Simulation summary

formula & symmetry & system & theory & remark & result \\
\hline
low-density a-InGaZnO₄ (ρ = 5.24 g/cm³) & - & O atom (bonded to 2 Ga and 1 Zn at 1.77 to 1.94 Å), defect-free, quenched sample 1 & LAK on r²SCAN geometries & such values missed their lab check; a learned potential made the glass & C_Q (e²qQ/h) of ¹⁷O 4.37 MHz \\
selenium–rubidium neutral-atom pair in isolation & - & lowest electronic state found, spin-unrestricted & scalar-relativistic r²SCAN & - & N_α − N_β at R = 1.3 Å 1; N_α − N_β at R = 1.4 Å 1; N_α − N_β at R = 1.5 Å 1; N_α − N_β at R = 1.6 Å 1; N_α − N_β at R = 1.8 Å 1; N_α − N_β at R = 2 Å 1 \\
an isolated pair of neutral Ne and Fe atoms & - & lowest electronic state found, relative to the separate atoms & scalar-relativistic LDA & not checked against measurements & interatomic potential at 1 Å 41.05 eV; interatomic potential at 1.1 Å 25.21 eV; interatomic potential at 1.2 Å 15.48 eV; interatomic potential at 1.3 Å 9.553 eV; interatomic potential at 1.4 Å 5.929 eV; interatomic potential at 1.5 Å 3.553 eV \\
pristine Pt(111) & - & one impact of a neutral 4 eV Xe atom, incident at 45° from the normal, on a line that passes 1.59 Å from Pt at the top and 1.69 Å from Pt at the top, slab at 0 K, depths below the host's highest atom, negative above it & r²SCAN molecular dynamics & one trajectory, not a mean & depth z of the projectile 1.3 fs into the simulation -4.24 Å; depth z of the projectile 27.2 fs into the simulation -3.79 Å; depth z of the projectile 53.6 fs into the simulation -3.33 Å; depth z of the projectile 80.2 fs into the simulation -2.86 Å; depth z of the projectile 107.7 fs into the simulation -2.42 Å; depth z of the projectile 137.3 fs into the simulation -2.07 Å \\
splitting of the germanium model compound Ge(GeH₃)₂F-GeH₃ at the Ge-Ge bond by the HF₂⁻ anion in water & - & 3 further explicit waters, etchant at 1 mol/L, associative path & ωB97M-V/SMD//B3LYP-D4 & this method missed its lab check; ωB97M-V's barriers for Ge and SiGe are far above those from measured etch rates & largest free energy barrier at 25 °C measured from the reactants or any preceding minimum 123.5 kJ mol⁻¹; lg(k/s⁻¹) per bond from Eyring theory at 25 °C and c(etchant) = 1 mol/L -8.8; common logarithm of the per-bond second-order rate constant k_2 in L mol⁻¹ s⁻¹ (Eyring theory, 25 °C, infinite dilution) -8.8 \\
trigonal Ta₂C & P3̄m1 & neutral vacant Ta site & RPBE on r²SCAN geometries & not checked against measurements & E_f (bulk Ta reference) 5.16 eV \\
polar orthorhombic (Pca21) ZrO₂ with 6.25% Ge on the cation sites, the dopants filling adjacent cation planes in turn, normal to the b axis & - & stress-free, Zr30Ge2O64 cell, uniform polarization reversal with oxygen crossing the cation planes, through Pbcm & DFT (PBEsol) & the same calculation in r2SCAN+rVV10 missed its lab check; real films switch at far lower fields & intrinsic switching field from the maximum slope of the energy path, forward 17.0 MV/cm; intrinsic coercive field from max. dE/dP along the path, backward switching 16.9 MV/cm \\
wurtzite AlN & - & (0001) film at +2% biaxial strain, uniform polarization reversal through the layered hexagonal structure & HSE06 on r²SCAN+rVV10 geometries & not checked against measurements & transition-state energy for polarization switching, relative to the initial polar state 280.7 meV per formula unit \\
an isolated pair of neutral O and Sr atoms & - & lowest electronic state found, spin-unrestricted & scalar-relativistic r²SCAN & - & total spin squared ⟨S²⟩ at an interatomic distance of 0.45 Å 0.00; total spin squared ⟨S²⟩ at an interatomic distance of 0.5 Å 2.01; total spin squared ⟨S²⟩ at an interatomic distance of 0.6 Å 0.00; total spin squared ⟨S²⟩ at an interatomic distance of 0.7 Å 0.00; total spin squared ⟨S²⟩ at an interatomic distance of 0.8 Å 0.00; total spin squared ⟨S²⟩ at an interatomic distance of 0.9 Å 0.00 \\
the gas-phase reaction SiCl(CH3)3 + Si(O)(OSiH3)3 → SiCl(CH2)(CH3)2 + Si(OH)(OSiH3)3 & - & second reactant: a molecular model of a non-bridging oxygen, which is an Si-O radical; surface modeled: silica & transition-state theory with Eckart tunneling on r²SCAN-D4//ωB97X-D3(BJ) & not checked against measurements; overstated, as the saddle lies below the reactants & log10(k_∞/cm³ molecule⁻¹ s⁻¹) at 100 °C -12.4; log10(k_∞/cm³ molecule⁻¹ s⁻¹) at 200 °C -13.3; log10(k_∞/cm³ molecule⁻¹ s⁻¹) at 300 °C -13.9; log10(k_∞/cm³ molecule⁻¹ s⁻¹) at 400 °C -14.2 \\
Al5Mo & R-3c & antisite disorder, long-range order parameter 0.74, where 1 is ordered and 0 random, atoms at rest, averaged over directions & PBEsol + Kubo-Greenwood & not checked against measurements & residual resistivity ρ_0 220 μΩ·cm \\
amorphous Si₃N₄, surface groups: 4.3 NH₂/nm² + 4.3 NH/nm² & - & reaction Mo(PhEt)2 → Mo(PhEt)* + PhEt (Mo(PhEt)2 = bis(ethylbenzene)molybdenum) at a full inhibitor layer of acetylacetone (enol) (bound by Hacac + NH2* → C5H7O2* + NH3; 3.4 per nm²), less one molecule per cell,, 1.16 nm² cell, gas at 10 Pa & transition-state theory on HSE06-D3(BJ)//r²SCAN+rVV10 & not checked against measurements; crowded by its periodic images; from a constrained structure, not a true saddle; its edge-sharing tetrahedra may be unusually reactive; one patch of a glass that a learned potential made; the slab has a lower form; the true top may be higher; with estimated vibrations & common logarithm of the net per-site reaction rate in s⁻¹ at 150 °C, competition from other reactions ignored -37.0; common logarithm of the net per-site reaction rate in s⁻¹ at 250 °C, competition from other reactions ignored -30.6; common logarithm of the net per-site reaction rate in s⁻¹ at 350 °C, competition from other reactions ignored -26.2 \\
C & Fd-3m & O on C's site, charge +2, no free-carrier scattering, 1e20 defects/cm³ & PBEsol (partly with r²SCAN force constants) + T-matrix and Boltzmann transport & the same calculation in r2SCAN missed its lab check on dopants that give free carriers; from a small supercell, whose images affect the defect strongly & average rate of phonon scattering by defects at 4 THz from bond-stiffness changes alone 2.0 ns⁻¹; average rate of phonon scattering by defects at 6 THz from bond-stiffness changes alone 21 ns⁻¹; average rate of phonon scattering by defects at 8 THz from bond-stiffness changes alone 410 ns⁻¹; average rate of phonon scattering by defects at 12 THz from bond-stiffness changes alone 65 ns⁻¹; average rate of phonon scattering by defects at 16 THz from bond-stiffness changes alone 40 ns⁻¹; average rate of phonon scattering by defects at 24 THz from bond-stiffness changes alone 62 ns⁻¹ \\
amorphous In-Ga oxide (In:Ga = 1:5) & - & O atom (neighbours Ga at 1.81 Å (which has 4 O), In at 2.13 Å (5 O), In at 2.13 Å (6 O); 2.44 Å from the defect) at interstitial H (charge 0; as H on metal; nearest metals Ga at 2.2 Å, In at 2.8 Å, Ga at 2.8 Å, Ga at 3.0 Å and Ga at 3.1 Å) & LAK on r²SCAN geometries & a learned potential made the glass; the structure isn't a minimum in HSE06; this form is never the stable one in HSE06 & s-like net spin within the atom's PAW radius 0.004 electrons; p-projected spin density integrated over the atomic PAW sphere 0.079 electrons \\
tetragonal CuAl₂ & I4/mcm & vacancy-mediated Cr diffusion, on Al's site, paired with a vacancy of Al, rich limits set by the pure elements or spontaneous vacancies, ignoring other compounds & RPBE on r²SCAN geometries & the same calculation in r2SCAN missed its lab check; an upper bound; diffusion in real samples may be far faster & Q with thermal equilibrium vacancies (Cu-rich limit) 1.65 eV; Q with thermal equilibrium vacancies (Al-rich limit) 1.87 eV \\
reaction Ti(Cp)* → Ti(cyclo[CCHCHCHCH])* + H* on N/Ti-terminated TiN(100) & - & - & r²SCAN+rVV10//rev-vdW-DF2 & this method puts whole depositions too far uphill & energy of reaction with all species adsorbed separately 0.74 eV \\